First-principles data

Boltzmann equation in PET-MAD, on a structure that the potential relaxed and DFT didn't, with In's mass set to 96 predicts that MgIn₂O₄ (Imma) (temperature: 300, mass of: In, mass: 96.0) has an average κ_L at 300 K (MLIP, BTE, one element's mass modified) of 19.00 W/(m K), a largest eigenvalue of the κ_l tensor at 300 K (Peierls–Boltzmann equation, machine-learned force field, mass of one species rescaled) of 21.61 W/(m K), a Boltzmann-transport lattice thermal conductivity κ_l along the poorest-conducting direction at 300 K from a machine-learned force field after mass substitution on one element of 16.89 W/(m K), a lattice thermal conductivity anisotropy ratio κ_max/κ_min at 300 K (BTE, machine-learned potential, one element's mass changed) of 1.28, an average κ_L at 300 K without isotope scattering (MLIP, BTE, one element's mass altered) of 19.11 W/(m K) and a mean relative phonon linewidth at 300 K (BTE, machine-learning potential, one element's mass changed) of 1.23 %.

isotropic Eliashberg theory in r2SCAN gives Zr₄N₅ (C2/m) an isotropic Eliashberg T_c of 8.0 K.

HSE06 predicts that Cu2ZnSiTe4 (I-4) has a computed energy band gap of 1.4 eV. Measurements on Cu2ZnSiTe4 (stannite, I-42m) find a band gap of 1.47 eV (300 K, direct).

r2SCAN predicts that Pa₂Pd₂Sn (P4/mbm) has a heat of formation of -0.6 eV per atom.

r2SCAN predicts that LaGa2 (P6/mmm) (spin-orbit: if heavy) has a r2SCAN square-wire resistivity ρ (w = 8 nm, T = 300 K, any SOC correction included) of 61.5 uOhm cm.

r2SCAN+rVV10 predicts that the (100) facet of Tl₂CeSe₃ (P2₁/m) has a surface energy σ of 0.3 J/m^2.

r2SCAN gives MgZr₂Ag (P4mm) a G-modulus of 37 GPa and an elastic modulus of 97 GPa.

r2SCAN predicts that ZrNbCu (P4/nmm) has a bulk elastic modulus of 136 GPa.

r2SCAN predicts that CaC₆ (R-3m) has an average volume per atom of 10 Å^3/atom.

r2SCAN gives the (001) facet of Cu₃Ag₂ (P4/nmm) a surface energy σ of 1.0 J/m^2.

r2SCAN predicts that Cu2Al2Se3S (C2) has a computed Kane parameter E_p for the transition across the lowest direct bandgap of 1.61 eV.

r2SCAN+D4 predicts that beta-GaS (P63/mmc) has a heat of formation of -0.8 eV per atom. Experiment gives it a formation enthalpy of -46.4 kcal/mol (298 K, combustion calorimetry).

HSE06 with spin-orbit coupling where it matters, at 300 K predicts that Al₂Si₂O₇ (C2/c) has an n-type DOS effective mass m_d* at the HSE06 level of 0.43 m₀.

r2SCAN gives the (010) facet of Cu₂CdGeSe₂S₂ (Pmn2₁) an ionization potential (IP) of 5.2 eV.

r2SCAN+rVV10 gives the (310) facet of CuIn₅S₈ (F-43m) a surface energy σ of 0.6 J/m^2.

r2SCAN gives 1T-PtTe₂ a net transport spin polarization along the majority-spin direction of 0.00 %, a lowest plasma frequency ω_p along any direction of 4.13 eV, a highest Drude plasma frequency along any direction of 4.57 eV, a ρ_0λ of 18.3 10⁻¹⁶ Ω m², a resistivity times electron mean free path along the axis where the product is smallest of 18.1 10⁻¹⁶ Ω m² and a ρ × λ (worst-case axis) of 18.9 10⁻¹⁶ Ω m².